First-principles data

α-cristobalite SiO2(101) surface with 4.9 single silanol groups per nm², C atom (in C2H6ClO3Si; bonded to 3 H and Si) of the adsorbed product of the step O-SiMe2Cl* + O3 → O-SiMeCl(OOOMe)* (earlier: SiMe2Cl2 binds at O-H and loses Cl as HCl), surface coverage 0.61 nm⁻² by HSE06 ΔSCF on r2SCAN+rVV10 geometries (remark: not checked against measurements; the product may have lower forms) -> core-level C 1s binding-energy shift (relative to C bonded to 3 H and Si in gaseous SiMe2Cl2) -0.39 eV
clean Cu(111) surface, O atom (bonded to C; O-C 1.17 Å; one of 6 alike) of intact adsorbed Co2(CO)8, surface coverage 1.14 nm⁻² by r2SCAN+rVV10 (remark: at best metastable, as a reacted form is lower) -> height relative to the topmost heavy atom of the surface before adsorption 2.6 Å